Ag4InGa (space group C2/m) | r²SCAN | nearest neighbours (Ag–Ga): 2.72 Å | nearest neighbours (Ag–In): 2.88 Å
Bi3CmO6 (space group R3) | r²SCAN | net moment: 7 μB per formula unit | magnetisation: 0.50 T